GaSe(0001) [P6_3/mmc] deposited on hexagonal ZnS(0001)A [4H polytype] by r2SCAN+rVV10 → ideal work of separation 0.19 J m-2, shortest film–substrate distance 3.34 Å, interface dipole Δ 0.02 eV
amorphous BO0.91N0.39 deposited on GaN by dielectric-dependent PBE0 (remark: a learned potential made the glass) → computed band-gap energy of the gate insulator 8.108 eV
R-3m SrSn2As2(0001) on Pm-3m RuAl(111) by r2SCAN+rVV10 → ideal work of separation 3.42 J m-2, shortest film–substrate distance 2.53 Å, work function of the film minus that of the substrate -0.85 eV
α-W(111)/Sr3As4(010) by r2SCAN+rVV10 with HSE06 band edges (remark: this method failed a lab check: a barrier's change between two metals on one substrate) → φ_Bn 0.49 eV, φ_Bp 0.64 eV
Sn(100) on HfSi2(111) by r2SCAN+rVV10 → ideal work of separation 1.34 J m-2, adhesion energy W_ad (capped at twice the metal's surface energy) 1.19 J m-2, wetting angle θ 0 °, interface distance d_int 2.09 Å
Mg2Si(110)/CaZrO3(100) by r2SCAN+rVV10 with HSE06 band edges → valence band offset (film relative to the substrate) 4.52 eV, conduction band offset (film relative to the substrate) -0.57 eV
NiSi2(110) deposited on In4Sn3O12(100) by r2SCAN+rVV10 → shortest film–substrate distance 1.67 Å, interface dipole Δ 0.01 eV
amorphous Ta0.6Hf0.4O2.3 deposited on 4H-SiC by dielectric-dependent PBE0 (remark: a learned potential made the glass) → computed band-gap energy of the gate insulator 5.631 eV
C2 Ni5Ge3(100) on P-6m2 TaN(10-10) by r2SCAN+rVV10 → ideal work of separation 2.40 J m-2, shortest film–substrate distance 1.88 Å, work function of the film minus that of the substrate -0.60 eV
AlGaN2(010) [wurtzite (10-10)]/CaMg2N2(0001) by r2SCAN+rVV10 with HSE06 band edges → valence band offset (film relative to the substrate) -1.26 eV, conduction band offset (film relative to the substrate) -0.18 eV
I-42d AgInTe2(110) on F-43m InSb(110) by r2SCAN+rVV10 → work of separation W_sep 0.91 J m-2, shortest cross-interface distance d_min 2.70 Å, interface dipole Δ 0.26 eV
Cr(110) on TiO2-terminated SrTiO3(001) by r2SCAN+rVV10 (remark: this method failed a lab check: a work of adhesion's change between two substrates) → ideal work of separation 1.91 J m-2, adhesion energy W_ad (capped at twice the metal's surface energy) 1.91 J m-2, wetting angle θ 113 °